First-principles data

benitoite-type KCaP₃O₉ / r²SCAN / G 22 GPa / E 58 GPa
trigonal NiTiTeO₆ (P3̄1c, No. 163) / r2SCAN+U / G 72 GPa / E 185 GPa